r2SCAN gives BaInSn6 (Amm2) an average volume per atom of 30.4 Å³/atom.